First-principles data

Formula & Space group & System & Theory & Remark & Result \\
\hline
H$_{3}$PO$_{4}$-promoted aqueous-phase hydrolysis of the Si-O linkage in the Si(OH)F$_{2}$-OSi(OH)$_{3}$ cluster representing SiO$_{2}$ & - & 3 additional explicit water molecules, 1 M etchant, associative mechanism & LC-ωPBE-D3(BJ)/SMD//B3LYP-D4 & this method missed its lab check & ΔG$_{TS4}$ relative to the sum of the isolated reactants (Si-O scission, T = 25 °C) 57.7 kJ mol⁻¹; ΔG$_{PC}$ relative to isolated reactants (T = 25 °C) 17.9 kJ mol⁻¹ \\
orthorhombic TiSi$_{2}$ & Fddd, #70 & C54 structure, axes b < a < c, in biaxial tension in (010), equal strains in the plane, free along its normal & DFT (r2SCAN) & past the first instability in r2SCAN & in-plane normal stress in the [100] direction at the highest stress (tensile positive, compressive negative) 14.8 GPa; normal stress σ acting in the plane at 90° to [100], at the highest point of the stress-strain curve (σ > 0 in tension) 26.4 GPa; d$_{min}$(Ti–Si) at peak stress (neighbor pairs of the unstrained lattice) 2.64 Å; length of the longest original Ti–Si bond at the stress maximum 3.42 Å; d$_{min}$(Si–Si) at peak stress (neighbor pairs of the unstrained lattice) 2.55 Å; longest Si–Si bond length at peak stress (bonds as defined in the unstrained crystal) 3.15 Å \\